formula & space group & system & theory & result & lab value \\
\hline
reidite (ZrSiO$_4$) & I4$_1$/a, No. 88 & ε$_{biax}$ = +1.6% in the (001) plane & TASK & computed lowest direct bandgap 5.402 eV & - \\
CdMg2S2Se & R3m & at 8 GPa & rev-vdW-DF2 & computed lowest direct bandgap 1.531 eV & - \\
ordered Mg$_{0.2}$Hg$_{0.8}$Te & R3m, No. 160 & - & HISS & computed lowest direct bandgap 0.621 eV; hole effective mass m$_h$* harmonically averaged over directions 0.118 mₑ & - \\
PbClI & P3m1, No. 156 & in the CaClI lattice & hybrid DFT (HSE06) & computed lowest direct bandgap 3.357 eV & - \\
Ca$_2$Al$_2$Se$_5$ & Ima2, No. 46 & - & r2SCAN+D4 & computed lowest direct bandgap 1.242 eV & - \\
TiSiO$_4$ & P2/c, No. 13 & in the SnSiO$_4$ lattice & PBE0 & computed lowest direct bandgap 4.653 eV & - \\
Na3AuSe2 & R-3c & - & ωB97X & computed lowest direct bandgap 7.905 eV & - \\
AgZn$_2$I$_5$ & P1, No. 1 & under an applied pressure of 1.5 GPa & DFT (r2SCAN) & computed lowest direct bandgap 2.845 eV & - \\
AuIn$_3$As$_2$Te$_2$ & P-4m2, No. 115 & under an applied pressure of 6 GPa & HISS & computed lowest direct bandgap 0.603 eV & - \\
B$_4$PAsSb$_2$ & Amm2, No. 38 & ε$_{biax}$ = +1.5% in the (010) plane & hybrid DFT (HSE06) & computed lowest direct bandgap 1.263 eV & - \\
Cd$_2$ZnS$_3$ & P3m1, No. 156 & - & hybrid DFT (HSE06) & computed lowest direct bandgap 2.316 eV & - \\
RbBeCl$_3$ & Cmc2$_1$, No. 36 & under uniaxial strain of +0.8% in the [001] direction & HISS & computed lowest direct bandgap 7.483 eV & - \\
InNbO$_4$ & F-43m, No. 216 & - & r2SCANh & computed lowest direct bandgap 5.880 eV & - \\
Li$_3$Ti$_3$Ir$_3$SnSi$_2$ & Imm2, No. 44 & +2.25% (100) biaxial strain, out-of-plane dimension fixed & hybrid DFT (HSE06) & computed lowest direct bandgap 1.825 eV; energy difference ΔE with respect to the unstrained lattice 17.69 meV per atom; half-trace of the in-plane stress tensor (compression negative) 8.614 GPa & - \\
HfTi$_2$S$_6$ & R-3, No. 148 & - & DFT (r2SCAN) & computed lowest direct bandgap 0.983 eV & - \\
stannite-type Cu$_2$CdSnS$_4$ & - & under uniaxial strain of +3.6% in the [100] direction & B1WC & computed lowest direct bandgap 1.046 eV; energy difference ΔE with respect to the unstrained lattice 3.622 meV per atom; uniaxial stress σ (positive in tension) 1.668 GPa & unstrained Cu2CdSnS4 (tetragonal, I-42m): band gap = 1.4 eV \\